Simulation summary

| Formula | Space group | System | Theory | Remark | Result |
|---|---|---|---|---|---|
| OH-terminated disordered RuO2 layer on Ru(0001) at 3.8 OH/nm², modelling native ruthenium oxide | - | reaction O-H* + Ru(tmm)(CO)3 → O-Ru(CO)3(tmm·H)* (Ru(tmm)(CO)3 = tricarbonyl(trimethylenemethane)ruthenium) at a full inhibitor layer of bis(dimethylamino)dimethylsilane (bound by SiMe2(NMe2)2 + H* → SiC4H12N* + C2H7N; 1.9 per nm²), lateral cell area 1.57 nm², under 10 Pa of gas | transition-state theory on rev-vdW-DF2//r2SCAN+rVV10 | not checked against measurements; from a constrained structure, not a true saddle; its electronic state is in doubt; one patch of a glass that a learned potential made; the true top may be higher; with estimated vibrations | Arrhenius Ea of the reaction from the adsorbed state at 250 °C 1.72 eV; log10 k_fwd (k_fwd in s⁻¹, adsorbed reactant) at 250 °C -4.2; base-10 logarithm of the per-site forward rate in s⁻¹ at 250 °C, assuming no reverse reaction -14.1 |
| gas-phase ion-pair formation e⁻ + CuCp(py) → Cu(py)⁺ + Cp⁻ + e⁻ | - | py: pyridine | B2GP-PLYP-D3(BJ)//ωB97X-D3(BJ) | not checked against measurements | minimum energy thermochemically required for the reaction at 0 K 6.98 eV |
| polar orthorhombic (Pca21) Hf0.5Zr0.5O2 with Ti on 6.25% of the cation sites | - | (111) film at -1% biaxial strain, one quasi-random Hf15Zr15Ti2O64 cell | LDA | not checked against measurements | lattice parameter a 5.163 Å; b-axis length 4.957 Å; c 4.980 Å |
| HfZrO4 | Pc | vacancy of Zr, polar orthorhombic phase, Hf and Zr in alternate (001) planes, charge -1, spin 1/2, about C1 symmetry, nucleus: Hf with 7 O at 2.02 to 2.39 Å, 2.39 Å from the atom with the most spin | PBEsol on HSE06 geometries | the state is in doubt | Voronoi atomic spin population ρ 0.001 electrons |
| decomposition of surface-bound BHF to surface-bound BH and fluorine adatom on W(110) | - | - | harmonic transition-state theory on RPBE//rev-vdW-DF2 | - | log10 of the forward rate constant in s⁻¹ at 200 °C -0.3; log10 of the forward rate constant in s⁻¹ at 300 °C 1.8; log10 of the forward rate constant in s⁻¹ at 400 °C 3.4; log10 of the backward rate constant in site⁻¹ s⁻¹ at 300 °C and unit coverages 4.0 |
| surface reaction Al(CH3CH(CH2)CH3)3Cl(ads) → Al(CH3CH(CH2)CH3)2Cl(ads) + CH3CH(CH2)CH3(ads) on RhAl(110) with mixed Al/Rh termination | - | - | harmonic transition-state theory on rev-vdW-DF2 | this method missed its lab check on barriers | log10 of the forward rate constant in s⁻¹ at 200 °C 9.5; log10 of the forward rate constant in s⁻¹ at 300 °C 10.1; log10 of the forward rate constant in s⁻¹ at 400 °C 10.6 |
| the reaction Rh(cyclo[CH2CH2CHCHCH2CHCHCH])* → Rh* + cyclo[CH2CH2CHCHCH2CHCHCH]* on Rh(111) | - | - | RPBE//rev-vdW-DF2 | a much lower path may exist; DFT didn't follow the whole path | activation barrier relative to the adsorbed reactant 1.96 eV |
| a-InGaZnO4 (low density, 4.75 g/cc) | - | Ga atom (bonded to 4 O at 1.83 to 1.88 Å) (the lower in coupling of 2 such), melt-quench model no. 3, without defects | HSE06 on r2SCAN geometries | such values missed their lab check; a learned potential made the glass | gallium-71 quadrupolar coupling C_Q -9.9 MHz |